{"compound": "ZrCo2As2", "space_group": "P4/nmm", "system": "(100) surface, 4.0 Å film", "method": "PBEsol", "calculated band gap [eV]": 0.0}
{"compound": "NiCuIn4", "system": "(101) film, slab thickness ca. 7 Å, Miller indices {111} in the underlying cubic lattice, Al substitution at the outermost In positions", "method": "optPBE-vdW", "calculated band gap [eV]": 0.0}
{"compound": "Sr3Cu2In4", "space_group": "C2/m", "system": "(110) surface, 8.6 Å film", "method": "AM05", "calculated band gap [eV]": 0.0}
{"compound": "Au4Cu5Zn", "space_group": "C2/m", "system": "(010) surface, 3.9 Å film", "method": "HSE06", "calculated band gap [eV]": 0.0}